When TiVMn2 (Fm-3m) is calculated with r²SCAN, the log moment slope with log volume is 4.76 and the hydrostatic bulk modulus is 73.4 GPa.
We ran r²SCAN on molybdenum cobalt arsenide (MoCoAs2) (P6_3/mmc) and found that its log moment slope with log volume is 17.0 and its hydrostatic bulk modulus is 170 GPa.
We ran r²SCAN on rhodium ruthenium oxide (RhRuO4) (P2_1/c) and found that its log moment slope with log volume is 3.01 and its hydrostatic bulk modulus is 265 GPa.
We ran r²SCAN on vanadium nickel germanide (VNiGe) (Pnma) and found that its log moment slope with log volume is 1.97 and its hydrostatic bulk modulus is 155 GPa.
We ran r²SCAN on Mn5Co4Ru (P4/mmm) and found that its log moment slope with log volume is 0.50 and its hydrostatic bulk modulus is 200 GPa.
We ran r²SCAN on the Ba-Mg-Rh-In compound BaMg2RhIn (P4/mmm) and found that its log moment slope with log volume is -0.27 and its hydrostatic bulk modulus is 50.5 GPa.
When MnP-type cobalt monophosphide is calculated with r²SCAN, the log moment slope with log volume is 1.77 and the hydrostatic bulk modulus is 199 GPa.
When FeNi4 (Immm) is calculated with r²SCAN, the log moment slope with log volume is 0.58 and the hydrostatic bulk modulus is 211 GPa.
When the Nb-Fe-Co compound NbFeCo (Imma) is calculated with r²SCAN, the log moment slope with log volume is 1.32 and the hydrostatic bulk modulus is 177 GPa.
When Sc4AuGeC2 (P-6m2) is calculated with r²SCAN, the log moment slope with log volume is 2.28 and the hydrostatic bulk modulus is 110 GPa.
We ran r²SCAN on the Y-Cu-Sn compound Y2CuSn2 (C2/m) and found that its log moment slope with log volume is -0.04 and its hydrostatic bulk modulus is 76.9 GPa.
We ran r²SCAN on Fe3Al2B2 (P2/m) and found that its log moment slope with log volume is 2.76 and its hydrostatic bulk modulus is 175 GPa.
When yttrium manganese iridium germanide (YMnIrGe2) (I-4m2) is calculated with r²SCAN, the log moment slope with log volume is 0.66 and the hydrostatic bulk modulus is 131 GPa.
We ran r²SCAN on the Ti-Cr-Mn compound Ti2Cr3Mn (R-3m) and found that its log moment slope with log volume is 7.35 and its hydrostatic bulk modulus is 186 GPa.
When CaLaMg2Co (P4/mmm) is calculated with r²SCAN, the log moment slope with log volume is 3.15 and the hydrostatic bulk modulus is 35.0 GPa.
When barium ruthenium oxide (Ba2RuO5) (P4/mmm) is calculated with r²SCAN, the log moment slope with log volume is 0.24 and the hydrostatic bulk modulus is 71.8 GPa.